DFT results

crystal, space group, system, theory, remark, result, measured
alpha-quartz SiO2, -, -, r²SCAN, -, ε_s 4.5, "static permittivity 4.4 (quartz, typical approximate value)"
wurtzite CdTe, -, positive charge carriers (holes), HSE06 + SOC, -, "S (300 K, doping 1e+18 cm⁻³) 454 μV/K; S (300 K, doping 1e+19 cm⁻³) 267 μV/K; S (300 K, doping 1e+20 cm⁻³) 112 μV/K; S (300 K, doping 1e+21 cm⁻³) 28 μV/K", -
rhombohedral Ca2 N1, "R-3m, rhombohedral", -, r2SCAN+rVV10, -, linear strain along a (%) per 1% increase in volume 0.23; percent c-axis strain at 1% volumetric strain 0.54, -
orthorhombic Cu1 Ge1 Ir1 S4, "Imma, orthorhombic", positive charge carriers (holes), r2SCAN + SOC, "The undoped crystal's own electrons and holes change the coefficient by 10 μV/K or more up to 10¹⁹ per cm³ at 900 K, and the second set's often at heavier doping and lower temperature too. Those values, of which some even have their sign reversed, hang on the gap, and on giving electrons and holes the same relaxation time. r2SCAN usually makes a gap too narrow. HSE06 gives these bands a gap of 1.37 eV", "S (600 K, doping 1e+18 cm⁻³) 679 μV/K; S (600 K, doping 1e+19 cm⁻³) 489 μV/K; S (600 K, doping 1e+20 cm⁻³) 297 μV/K; S (600 K, doping 1e+21 cm⁻³) 138 μV/K", -
cubic B1 H10 Li4 N3, "I213, cubic", -, r²SCAN, -, α_e 2.60; electron polaron stabilization energy 171 meV; polaron-renormalized electron effective mass 1.1 m_0; hole–LO-phonon Fröhlich coupling α_h 8.81; average LO phonon energy 63 meV, -
monoclinic Au1 Ge2 S2, "C2/m, monoclinic", CB electrons, HSE06 + SOC, -, "S (600 K, doping 1e+18 cm⁻³) 22 μV/K; S (600 K, doping 1e+19 cm⁻³) 22 μV/K; S (600 K, doping 1e+20 cm⁻³) 22 μV/K; S (600 K, doping 1e+21 cm⁻³) 12 μV/K", -
tetragonal Ta1 Te4, "P4/ncc, tetragonal", at T = 300 K, r2SCAN+rVV10, -, median velocity of phonons carrying heat along the best-conducting direction 2.1 km/s; τ_median of heat carriers along the axis of largest κ 41 ps, -
tetragonal Ba3 Lu2 O6, "I4/mmm, tetragonal", -, r²SCAN, -, ε_s 22.7, -